Relaxed structures from a DFT study of these cases:
- an S vacancy with added Cl near the interface of amorphous Al2O3 on monolayer MoS2
- an S vacancy near the interface of amorphous Al2O3 on monolayer MoS2

They can include metastable forms and reference structures, such as a clean host or a free molecule. Learned potentials proposed many of the starting structures, and made any amorphous part.

A periodic cell (Al60ClH8Mo16O94S31, charge -3, net moment 2 μB), relaxed in r2SCAN+rVV10:
210
Lattice="12.6898 0 0 0 10.9897 0 0 0 19.6064" pbc="T T T"
S 2.078 4.448 1.433
S 5.283 4.444 1.411
S 0.485 7.242 1.415
S 3.698 7.21 1.352
S 6.889 7.227 1.425
S 2.094 9.975 1.446
S 5.299 9.976 1.416
S 3.685 1.708 1.463
S 6.87 1.723 1.472
S 10.035 1.733 1.513
S 8.454 4.475 1.483
S 11.622 4.479 1.491
S 10.026 7.242 1.484
S 8.456 9.979 1.486
S 11.575 9.98 1.524
S 0.479 1.725 1.584
Mo 2.114 6.327 2.896
Mo 5.264 6.303 2.903
Mo 3.705 9.015 2.904
Mo 2.115 0.795 3.038
Mo 5.274 0.797 3.009
Mo 8.437 0.813 3.05
Mo 3.692 3.561 2.993
Mo 6.85 3.558 3.018
Mo 8.44 6.312 3.022
Mo 11.627 6.326 3.019
Mo 0.511 9.044 3.016
Mo 6.856 9.046 3.007
Mo 11.6 0.804 3.091
Mo 0.522 3.584 3.062
Mo 10.036 3.576 3.054
Mo 10.018 9.058 3.067
S 5.234 4.54 4.536
S 2.163 4.574 4.544
S 0.609 7.215 4.549
S 6.777 7.21 4.547
S 2.162 9.87 4.532
S 5.228 9.896 4.54
S 0.539 1.727 4.625
S 3.701 1.727 4.562
S 6.83 1.729 4.593
S 10.016 1.745 4.617
S 8.422 4.487 4.591
S 11.632 4.524 4.587
S 10.028 7.218 4.601
S 11.634 9.944 4.619
S 8.411 9.962 4.604
Cl 3.863 7.183 6.253
H 2.006 10.663 6.598
H 8.317 6.967 6.772
H 8.847 1.577 6.931
H 3.137 2.312 7.295
O 11.366 3.49 7.321
O 2.187 2.643 7.387
O 2.201 10.915 7.519
O 8.52 6.869 7.717
O 10.509 9.118 7.736
O 12.261 0.636 7.842
O 9.319 1.541 7.768
O 4.71 2.046 7.811
O 11.64 6.526 7.767
O 0.703 8.882 7.92
Al 11.077 1.98 8.041
O 6.689 4.547 8.052
O 3.917 4.772 8.066
O 1.073 5.335 8.099
Al 12.011 4.824 8.171
Al 10.217 7.501 8.207
Al 1.247 1.339 8.264
Al 11.957 9.866 8.251
Al 5.281 3.609 8.401
Al 2.294 4.125 8.397
Al 3.983 6.513 8.443
Al 0.748 7.13 8.388
Al 2.442 9.391 8.54
O 4.513 9.918 8.475
Al 7.128 6.081 8.63
O 5.686 7.175 8.629
Al 5.158 0.619 8.705
O 2.598 7.604 8.729
O 6.829 1.081 9.162
O 0.426 2.723 9.284
Al 8.572 1.43 9.416
Al 5.495 8.74 9.392
O 2.303 1.159 9.697
O 10.629 1.933 9.794
O 11.554 4.72 9.906
O 10.062 7.156 9.917
O 2.658 3.844 10.1
O 0.129 7.304 10.064
O 11.978 9.937 10.059
O 5.28 3.414 10.215
O 9.285 10.982 10.191
O 6.845 9.356 10.292
O 2.058 9.755 10.307
O 3.861 6.157 10.438
O 7.587 6.168 10.35
O 4.832 0.593 10.516
Al 1.673 2.529 10.628
O 8.001 2.569 10.675
Al 11.784 3.058 10.673
Al 11.03 0.262 10.801
Al 11.48 6.3 10.75
Al 6.191 1.936 10.874
O 4.59 8.64 10.897
Al 0.529 8.839 10.936
Al 3.097 0.193 10.958
Al 4.033 4.501 11.069
Al 8.18 10.074 11.15
Al 8.911 7.11 11.335
O 12.437 1.188 11.416
Al 3.412 7.505 11.518
O 0.54 3.313 11.839
Al 6.801 5.605 11.813
Al 5.582 9.972 11.76
O 9.15 8.799 11.866
O 7.025 0.183 12.038
O 2.531 1.693 12.126
Al 8.825 3.127 12.092
O 10.564 3.45 12.065
O 10.202 6.171 12.123
O 1.755 7.878 12.086
O 12.537 5.71 12.294
O 5.291 4.961 12.364
O 12.069 8.476 12.402
O 3.891 10.415 12.429
O 10.525 10.814 12.538
O 2.879 4.38 12.614
O 5.828 2.289 12.652
O 7.69 4.316 12.7
O 7.714 6.792 12.769
Al 0.668 1.623 12.873
Al 1.015 4.467 13.111
Al 10.943 4.888 13.101
Al 0.471 7.175 13.145
Al 10.526 9.108 13.065
O 8.774 1.816 13.24
O 4.008 7.144 13.229
O 6.186 9.032 13.191
Al 7.041 1.254 13.642
Al 3.178 2.726 13.634
O 1.333 0.054 13.695
Al 10.277 1.068 13.729
Al 6.024 3.817 13.75
Al 3.077 10.817 13.859
Al 3.456 5.595 13.96
O 11.959 1.569 14.112
Al 8.104 5.699 14.107
O 1.589 5.884 14.15
Al 4.881 8.373 14.145
O 1.447 2.873 14.152
O 12.177 4.357 14.346
O 9.626 4.756 14.326
O 9.445 8.622 14.496
O 3.693 1.278 14.64
O 4.268 3.901 14.556
O 12.125 7.161 14.698
O 6.551 5.249 14.809
Al 7.45 9.148 14.764
O 6.92 10.908 14.827
O 6.832 2.611 14.851
O 3.63 9.486 14.902
O 11.656 9.776 14.941
Al 0.231 10.957 15.06
O 9.741 0.457 15.245
Al 12.569 2.833 15.411
O 5.996 8.258 15.499
Al 0.032 5.646 15.694
O 3.75 6.026 15.698
O 8.45 6.537 15.734
Al 10.085 7.146 15.796
Al 12.528 8.384 16.012
Al 10.021 9.819 16.047
Al 9.868 4.354 16.066
O 1.162 9.597 16.068
O 0.501 1.279 16.246
O 10.777 2.831 16.274
Al 4.069 1.414 16.384
Al 4.249 4.43 16.434
O 10.979 5.684 16.41
O 8.233 9.62 16.433
O 0.643 4.12 16.532
Al 2.87 9.531 16.492
Al 6.957 2.749 16.617
Al 7.036 5.488 16.587
Al 7.047 0.014 16.674
Al 9.82 1.406 16.723
O 0.971 6.977 16.67
O 3.288 2.927 16.791
O 8.287 4.12 16.799
O 10.884 8.355 16.791
O 5.711 1.303 16.889
O 5.83 4.09 17.038
Al 2.688 6.653 16.998
O 2.992 0.184 17.177
O 8.126 1.441 17.171
Al 5.555 8.082 17.196
O 3.631 8.166 17.315
O 10.546 -0.001 17.501
Al 1.955 3.749 17.622
Al 1.354 0.772 17.68
O 6.284 6.64 17.66
O 5.943 9.776 17.711
O 2.943 5.158 17.867
H 11.325 10.824 18.072
O 0.334 10.671 18.517
O 1.486 2.328 18.568
H 5.598 10.117 18.551
H 0.571 10.236 19.342
H 1.028 2.302 19.446

A periodic cell (Al60ClH8Mo16O94S31, charge +1), relaxed in HSE06+D3(BJ):
210
Lattice="12.6898 0 0 0 10.9897 0 0 0 19.6064" pbc="T T T"
S 6.721 1.649 1.54
S 9.893 1.64 1.54
S 3.557 1.665 1.548
S 8.307 4.388 1.539
S 11.488 4.387 1.538
S 0.392 7.12 1.529
S 9.887 7.14 1.532
S 8.299 9.879 1.539
S 11.464 9.882 1.542
S 0.358 1.666 1.599
S 1.948 4.406 1.574
S 5.143 4.407 1.551
S 3.559 7.134 1.595
S 6.712 7.12 1.551
S 2.002 9.888 1.554
S 5.122 9.889 1.553
Mo 1.969 0.744 3.083
Mo 5.14 0.739 3.086
Mo 8.304 0.725 3.076
Mo 11.472 0.72 3.087
Mo 0.369 3.492 3.12
Mo 3.551 3.493 3.095
Mo 6.725 3.474 3.088
Mo 9.898 3.478 3.077
Mo 1.947 6.218 3.1
Mo 5.157 6.207 3.108
Mo 8.313 6.217 3.08
Mo 11.479 6.226 3.066
Mo 0.376 8.963 3.059
Mo 3.562 8.985 3.104
Mo 6.717 8.966 3.084
Mo 9.89 8.969 3.081
S 0.368 1.643 4.632
S 6.73 1.643 4.624
S 9.889 1.643 4.612
S 3.555 1.653 4.619
S 1.958 4.398 4.644
S 5.15 4.375 4.637
S 8.319 4.386 4.624
S 11.461 4.419 4.616
S 0.356 7.146 4.611
S 6.745 7.138 4.626
S 9.902 7.139 4.609
S 1.941 9.889 4.581
S 5.149 9.908 4.629
S 8.307 9.885 4.622
S 11.485 9.875 4.614
Cl 3.552 7.137 4.715
H 1.898 10.582 6.617
H 8.361 6.964 6.785
H 9.155 2.264 7.203
H 3.256 2.332 7.321
O 2.285 2.629 7.341
O 11.403 3.531 7.331
O 2.298 10.884 7.439
O 10.585 9.142 7.645
O 11.671 6.587 7.687
O 8.536 6.891 7.728
O 12.383 0.644 7.832
O 4.745 2.043 7.771
O 9.51 1.72 7.907
O 0.776 8.897 7.852
O 6.641 4.576 8.002
O 3.857 4.789 8.116
Al 12.028 4.905 8.127
O 1.094 5.347 8.055
Al 1.383 1.306 8.214
Al 11.344 2.068 8.23
Al 10.257 7.558 8.198
Al 12.022 9.877 8.225
Al 0.791 7.148 8.306
O 2.752 7.575 8.298
Al 5.258 3.611 8.413
O 4.566 9.902 8.432
Al 2.198 4.04 8.483
Al 2.544 9.376 8.481
Al 7.13 6.081 8.623
O 5.623 7.141 8.591
Al 5.176 0.623 8.706
Al 3.966 6.413 8.785
O 6.844 1.094 9.13
O 0.527 2.763 9.157
Al 8.56 1.423 9.402
Al 5.535 8.736 9.38
O 2.388 1.105 9.655
O 11.591 4.854 9.856
O 10.121 7.234 9.898
O 10.945 1.946 9.984
O 0.258 7.324 10
O 12.047 9.912 10.004
O 9.389 0.066 10.156
O 5.263 3.39 10.198
O 2.626 3.748 10.166
O 6.899 9.367 10.239
O 2.184 9.654 10.236
O 7.612 6.202 10.319
O 4.878 0.547 10.508
O 3.703 6.163 10.532
Al 1.604 2.363 10.646
O 8.043 2.594 10.637
Al 11.767 3.333 10.724
Al 11.271 0.302 10.819
Al 11.546 6.433 10.758
Al 6.228 1.932 10.863
O 4.667 8.57 10.898
Al 0.603 8.858 10.905
Al 3.145 0.15 10.954
Al 3.998 4.448 11.11
Al 8.251 10.125 11.07
Al 8.947 7.162 11.318
O 0.228 0.91 11.385
Al 3.437 7.563 11.643
Al 5.651 9.969 11.74
O 0.497 3.248 11.83
Al 6.85 5.628 11.791
O 9.179 8.855 11.83
O 7.08 0.198 11.983
O 10.554 3.58 12.042
O 2.631 1.675 12.146
Al 8.849 3.143 12.071
O 10.262 6.27 12.106
O 1.778 7.942 12.132
O 12.582 5.71 12.241
O 5.331 4.976 12.279
O 12.071 8.427 12.3
O 3.927 10.356 12.423
O 10.677 10.844 12.489
O 5.903 2.297 12.618
O 2.884 4.391 12.638
O 7.723 4.337 12.686
O 7.756 6.814 12.737
Al 0.787 1.546 12.917
Al 10.567 9.123 12.999
Al 1.015 4.441 13.087
Al 10.961 4.981 13.098
Al 0.479 7.178 13.118
O 8.852 1.817 13.197
O 6.227 9.047 13.179
O 4.025 7.144 13.321
Al 7.111 1.268 13.605
Al 3.219 2.725 13.609
Al 10.347 1.061 13.696
Al 6.106 3.831 13.677
O 1.437 0.049 13.809
Al 3.171 10.851 13.868
Al 3.397 5.606 14.008
O 12.025 1.562 14.075
O 1.49 2.873 14.127
Al 8.124 5.75 14.101
O 1.57 5.893 14.128
Al 4.926 8.423 14.15
O 12.197 4.367 14.297
O 9.658 4.84 14.307
O 9.496 8.669 14.45
O 4.358 3.898 14.466
O 12.111 7.169 14.646
O 3.763 1.319 14.651
Al 7.504 9.166 14.735
O 6.9 2.636 14.809
O 6.573 5.268 14.803
O 6.976 10.927 14.783
O 3.669 9.514 14.924
O 11.746 9.77 14.909
Al 0.271 10.983 15.101
O 9.81 0.447 15.202
Al 12.608 2.856 15.371
O 6.046 8.263 15.477
Al 0.079 5.666 15.644
O 8.487 6.594 15.707
Al 10.152 7.148 15.737
O 3.652 5.864 15.81
Al 9.937 4.375 16.023
Al 12.557 8.399 15.965
Al 10.056 9.812 15.996
O 10.822 2.843 16.21
Al 4.469 4.346 16.219
O 0.52 1.323 16.256
O 1.151 9.668 16.255
Al 4.114 1.462 16.395
O 11.036 5.698 16.388
O 8.272 9.645 16.404
O 0.7 4.138 16.459
Al 2.897 9.546 16.499
Al 7.1 0.045 16.616
Al 7.056 2.778 16.569
Al 7.125 5.534 16.582
O 0.992 7.033 16.59
Al 9.874 1.421 16.656
O 3.395 3.041 16.812
O 8.367 4.157 16.772
O 10.918 8.368 16.753
O 5.766 1.333 16.872
O 5.942 4.108 17.046
O 8.188 1.463 17.123
Al 2.655 6.63 17.097
O 3.045 0.222 17.191
Al 5.6 8.099 17.164
O 3.66 8.158 17.307
O 10.594 0.031 17.472
Al 1.999 3.846 17.588
Al 1.39 0.795 17.663
O 6.351 6.677 17.663
O 5.986 9.805 17.677
H 11.349 10.925 18.067
O 2.604 5.32 18.214
H 5.411 10.274 18.284
O 1.558 2.38 18.544
H 0.479 9.91 18.75
O 0.438 10.863 18.774
H 0.997 2.405 19.33

A periodic cell (Al60ClH8Mo16O94S31, net moment 1 μB), relaxed in HSE06+D3(BJ):
210
Lattice="12.6898 0 0 0 10.9897 0 0 0 19.6064" pbc="T T T"
S 1.981 9.976 1.545
S 5.22 9.99 1.526
S 0.379 1.748 1.616
S 3.592 1.745 1.558
S 6.772 1.738 1.556
S 9.93 1.724 1.571
S 1.983 4.489 1.606
S 5.178 4.492 1.587
S 8.345 4.474 1.572
S 11.519 4.474 1.571
S 0.428 7.196 1.58
S 3.595 7.208 1.63
S 6.745 7.194 1.599
S 9.921 7.22 1.578
S 8.348 9.956 1.571
S 11.488 9.956 1.583
Mo 3.613 9.115 3.013
Mo 1.996 0.823 3.086
Mo 5.187 0.819 3.084
Mo 8.341 0.805 3.101
Mo 11.506 0.798 3.118
Mo 0.4 3.566 3.142
Mo 3.587 3.561 3.117
Mo 6.765 3.551 3.115
Mo 9.932 3.561 3.11
Mo 8.347 6.294 3.121
Mo 11.515 6.302 3.108
Mo 0.393 9.034 3.103
Mo 6.77 9.045 3.113
Mo 9.924 9.052 3.123
Mo 1.985 6.288 3.151
Mo 5.186 6.278 3.161
S 3.592 1.71 4.619
S 6.759 1.714 4.643
S 9.922 1.726 4.637
S 11.501 4.493 4.646
S 9.935 7.218 4.649
S 2.012 9.951 4.574
S 5.167 9.972 4.621
S 0.411 1.713 4.651
S 5.186 4.429 4.666
S 1.991 4.45 4.67
S 8.351 4.46 4.658
S 0.392 7.223 4.654
S 6.779 7.224 4.664
S 8.342 9.972 4.656
S 11.517 9.96 4.654
Cl 3.584 7.056 4.873
H 2.006 10.629 6.579
H 8.343 6.97 6.78
H 9.068 1.982 7.074
H 3.224 2.315 7.327
O 11.396 3.501 7.331
O 2.258 2.617 7.364
O 2.283 10.884 7.468
O 11.662 6.562 7.694
O 8.524 6.881 7.723
O 10.57 9.124 7.661
O 12.358 0.631 7.836
O 4.729 2.032 7.782
O 9.468 1.639 7.874
O 0.761 8.877 7.863
O 6.634 4.561 8.011
O 3.853 4.778 8.118
Al 12.019 4.875 8.124
O 1.083 5.329 8.062
Al 1.349 1.298 8.23
Al 11.267 2.024 8.178
Al 10.246 7.535 8.192
Al 12.011 9.86 8.223
Al 0.775 7.128 8.303
O 2.737 7.561 8.313
Al 5.25 3.599 8.41
O 4.561 9.887 8.429
Al 2.2 4.037 8.482
Al 2.517 9.361 8.476
Al 7.123 6.069 8.614
O 5.616 7.129 8.589
Al 5.166 0.605 8.696
Al 3.96 6.403 8.777
O 6.835 1.071 9.127
O 0.511 2.758 9.2
Al 8.553 1.395 9.399
Al 5.526 8.723 9.373
O 2.363 1.092 9.669
O 10.886 1.922 9.933
O 11.583 4.821 9.852
O 10.114 7.206 9.894
O 0.244 7.301 10.002
O 12.038 9.9 10.006
O 9.372 0.033 10.16
O 5.263 3.38 10.198
O 2.635 3.744 10.163
O 6.889 9.346 10.241
O 2.168 9.641 10.237
O 7.605 6.188 10.312
O 4.867 0.534 10.503
O 3.705 6.152 10.53
O 8.035 2.57 10.628
Al 1.618 2.37 10.653
Al 11.793 3.269 10.678
Al 11.538 6.393 10.748
Al 11.235 0.284 10.806
Al 3.136 0.134 10.948
Al 6.22 1.917 10.854
O 4.653 8.562 10.89
Al 0.587 8.836 10.902
Al 4.003 4.44 11.108
Al 8.24 10.095 11.079
Al 8.947 7.138 11.313
O 0.163 0.936 11.379
Al 3.427 7.551 11.635
Al 5.64 9.954 11.732
O 0.505 3.247 11.831
Al 6.849 5.607 11.783
O 9.178 8.829 11.831
O 7.07 0.178 11.981
O 10.569 3.53 12.018
O 2.62 1.663 12.142
Al 8.855 3.121 12.054
O 10.251 6.225 12.095
O 1.767 7.924 12.128
O 12.576 5.696 12.239
O 5.33 4.963 12.281
O 12.064 8.416 12.306
O 3.918 10.344 12.416
O 10.656 10.829 12.485
O 5.894 2.278 12.611
O 2.883 4.378 12.636
O 7.722 4.313 12.667
O 7.755 6.79 12.73
Al 0.762 1.545 12.907
Al 10.564 9.114 13.01
Al 1.012 4.432 13.087
Al 10.961 4.935 13.078
Al 0.467 7.162 13.117
O 8.842 1.8 13.185
O 6.222 9.027 13.166
O 4.018 7.135 13.313
Al 7.105 1.25 13.598
Al 3.209 2.71 13.609
Al 10.338 1.049 13.692
Al 6.101 3.811 13.672
O 1.421 0.039 13.777
Al 3.156 10.838 13.859
Al 3.396 5.594 14
O 12.012 1.554 14.07
O 1.484 2.86 14.126
Al 8.13 5.717 14.086
O 1.566 5.882 14.123
Al 4.921 8.412 14.142
O 12.194 4.348 14.293
O 9.655 4.791 14.29
O 9.479 8.652 14.444
O 4.353 3.88 14.464
O 3.749 1.302 14.647
O 12.098 7.149 14.646
Al 7.501 9.148 14.729
O 6.896 2.615 14.8
O 6.576 5.245 14.786
O 6.964 10.907 14.775
O 3.676 9.51 14.915
O 11.724 9.755 14.894
Al 0.274 10.947 15.088
O 9.791 0.432 15.193
Al 12.601 2.833 15.369
O 6.041 8.248 15.468
Al 0.068 5.644 15.644
O 8.492 6.561 15.688
Al 10.152 7.127 15.725
O 3.651 5.854 15.795
Al 9.928 4.347 16.013
Al 12.551 8.379 15.969
Al 10.046 9.796 15.995
O 0.516 1.296 16.24
O 10.815 2.817 16.211
Al 4.45 4.33 16.222
O 1.164 9.624 16.165
Al 4.101 1.439 16.393
O 11.025 5.671 16.378
O 8.26 9.626 16.395
O 0.691 4.116 16.458
Al 2.892 9.531 16.487
Al 7.087 0.023 16.611
Al 7.045 2.754 16.561
Al 7.119 5.508 16.565
O 0.978 7.003 16.59
Al 9.867 1.392 16.657
O 10.907 8.346 16.741
O 3.381 3.018 16.801
O 8.358 4.131 16.759
O 5.756 1.315 16.858
O 5.932 4.086 17.028
O 8.178 1.439 17.116
Al 2.649 6.617 17.085
O 3.021 0.206 17.184
Al 5.591 8.076 17.154
O 3.653 8.14 17.288
O 10.581 10.982 17.457
Al 1.992 3.832 17.588
O 6.344 6.651 17.638
Al 1.378 0.804 17.664
O 5.971 9.779 17.665
H 11.356 10.849 18.028
O 2.625 5.299 18.186
H 5.497 10.2 18.385
O 1.559 2.377 18.545
O 0.337 10.845 18.642
H 0.625 10.162 19.242
H 1.021 2.385 19.352

A periodic cell (Al60ClH8Mo16O94S31, charge -1, net moment 2 μB), relaxed in HSE06+D3(BJ):
210
Lattice="12.6898 0 0 0 10.9897 0 0 0 19.6064" pbc="T T T"
S 6.724 1.797 1.54
S 9.893 1.806 1.546
S 1.951 4.518 1.527
S 5.143 4.518 1.515
S 8.307 4.555 1.529
S 11.483 4.558 1.528
S 0.356 7.331 1.505
S 6.738 7.324 1.529
S 9.884 7.324 1.522
S 0.352 1.809 1.606
S 3.559 1.797 1.55
S 3.561 7.298 1.603
S 1.999 10.037 1.595
S 5.127 10.039 1.573
S 8.301 10.05 1.55
S 11.454 10.055 1.564
Mo 1.912 6.348 3.011
Mo 5.187 6.33 3.027
Mo 11.47 6.403 3.047
Mo 1.969 0.904 3.096
Mo 5.143 0.893 3.092
Mo 8.308 0.891 3.081
Mo 11.463 0.886 3.102
Mo 3.554 3.627 3.085
Mo 6.724 3.63 3.072
Mo 0.369 3.651 3.097
Mo 9.896 3.651 3.068
Mo 8.318 6.393 3.059
Mo 0.359 9.142 3.088
Mo 6.728 9.146 3.102
Mo 9.885 9.138 3.092
Mo 3.571 9.151 3.146
S 0.368 1.82 4.632
S 3.56 1.808 4.62
S 6.73 1.816 4.622
S 9.885 1.828 4.611
S 5.137 4.546 4.614
S 1.972 4.572 4.613
S 8.311 4.562 4.602
S 11.47 4.595 4.593
S 0.373 7.287 4.59
S 6.728 7.282 4.606
S 9.896 7.298 4.606
S 11.47 10.046 4.635
S 1.935 10.064 4.602
S 5.165 10.081 4.648
S 8.312 10.058 4.636
Cl 3.556 7.478 4.991
H 2.017 10.658 6.616
H 8.371 6.96 6.79
H 8.921 1.619 6.952
H 3.211 2.277 7.346
O 11.427 3.456 7.31
O 2.256 2.599 7.4
O 2.247 10.884 7.529
O 8.55 6.864 7.733
O 10.581 9.078 7.731
O 12.32 0.61 7.845
O 9.386 1.531 7.784
O 4.749 2.039 7.816
O 11.68 6.485 7.75
O 0.749 8.843 7.909
O 6.69 4.552 8.031
Al 11.146 1.961 8.064
O 3.925 4.804 8.073
O 1.109 5.3 8.084
Al 12.053 4.782 8.183
Al 10.27 7.473 8.22
Al 1.296 1.31 8.281
Al 0.759 7.086 8.324
Al 12.012 9.841 8.264
Al 5.305 3.6 8.414
Al 2.301 4.073 8.418
O 2.746 7.554 8.36
O 4.601 9.907 8.419
Al 2.485 9.342 8.493
Al 7.154 6.066 8.627
O 5.655 7.138 8.587
Al 5.215 0.608 8.704
Al 4.005 6.418 8.769
O 6.875 1.082 9.16
O 0.503 2.722 9.268
Al 8.623 1.409 9.423
Al 5.542 8.734 9.356
O 2.31 1.092 9.722
O 10.706 1.905 9.804
O 11.609 4.69 9.907
O 10.133 7.124 9.919
O 0.231 7.255 10.03
O 2.727 3.787 10.103
O 12.055 9.918 10.06
O 5.322 3.409 10.215
O 9.343 10.963 10.183
O 7.606 6.172 10.338
O 6.887 9.337 10.26
O 2.151 9.639 10.256
O 4.87 0.553 10.503
O 3.771 6.151 10.526
Al 1.72 2.483 10.646
O 8.058 2.554 10.666
Al 11.842 3.035 10.69
Al 11.097 0.243 10.801
Al 11.552 6.272 10.755
Al 3.145 0.132 10.942
Al 6.253 1.916 10.868
O 4.643 8.582 10.859
Al 0.575 8.79 10.923
Al 4.064 4.45 11.117
Al 8.225 10.051 11.124
Al 8.972 7.081 11.333
O 12.508 1.177 11.406
Al 3.441 7.555 11.611
Al 5.635 9.945 11.731
O 0.601 3.292 11.837
Al 6.865 5.582 11.815
O 9.189 8.776 11.842
O 7.065 0.163 12.002
O 2.589 1.652 12.132
Al 8.881 3.099 12.09
O 10.618 3.418 12.061
O 10.257 6.133 12.107
O 1.78 7.898 12.12
O 5.339 4.964 12.343
O 12.592 5.68 12.279
O 12.085 8.409 12.355
O 3.916 10.339 12.403
O 10.594 10.783 12.519
O 5.886 2.271 12.63
O 2.932 4.339 12.619
O 7.737 4.286 12.685
O 7.783 6.76 12.758
Al 0.723 1.598 12.879
Al 10.566 9.077 13.036
Al 1.059 4.439 13.115
Al 10.992 4.857 13.088
Al 0.499 7.142 13.139
O 8.83 1.776 13.216
O 6.23 9.011 13.159
O 4.05 7.137 13.26
Al 7.097 1.232 13.615
Al 3.22 2.698 13.636
O 1.38 0.031 13.696
Al 10.334 1.035 13.708
Al 6.081 3.79 13.734
Al 3.121 10.804 13.833
Al 3.499 5.567 13.96
O 12.01 1.54 14.103
O 1.493 2.847 14.146
Al 8.161 5.666 14.096
O 1.639 5.861 14.124
Al 4.936 8.383 14.139
O 12.227 4.335 14.329
O 9.676 4.721 14.303
O 4.327 3.872 14.536
O 9.493 8.605 14.47
O 3.747 1.252 14.619
O 12.167 7.134 14.68
Al 7.514 9.129 14.74
O 6.883 2.581 14.825
O 6.605 5.219 14.789
O 6.979 10.881 14.789
O 3.675 9.481 14.886
O 11.716 9.745 14.919
Al 0.274 10.94 15.055
O 9.799 0.426 15.219
Al 12.603 2.81 15.398
O 6.057 8.243 15.471
Al 0.069 5.623 15.68
O 3.787 5.973 15.695
O 8.509 6.505 15.709
Al 10.138 7.12 15.773
Al 9.914 4.33 16.042
Al 12.572 8.362 15.986
Al 10.071 9.791 16.016
O 1.197 9.587 16.093
O 0.543 1.262 16.24
O 10.82 2.807 16.251
Al 4.12 1.387 16.36
Al 4.314 4.391 16.403
O 11.024 5.659 16.39
O 8.283 9.601 16.405
O 0.68 4.095 16.511
Al 2.911 9.509 16.469
Al 7.012 2.725 16.585
Al 7.089 5.462 16.564
O 1.016 6.954 16.641
Al 7.103 10.985 16.63
Al 9.866 1.381 16.688
O 3.342 2.903 16.768
O 8.336 4.095 16.777
O 10.93 8.331 16.764
O 5.761 1.272 16.863
O 5.886 4.061 17.023
Al 2.728 6.618 16.977
O 8.174 1.419 17.139
O 3.042 0.162 17.169
Al 5.611 8.058 17.159
O 3.677 8.138 17.286
O 10.591 10.969 17.478
Al 2.002 3.727 17.576
O 6.339 6.621 17.632
Al 1.405 0.755 17.663
O 6.001 9.75 17.686
O 2.961 5.137 17.876
H 11.362 10.818 18.051
H 5.541 10.155 18.425
O 1.555 2.318 18.565
O 0.382 10.725 18.58
H 0.658 10.204 19.332
H 1.024 2.322 19.383
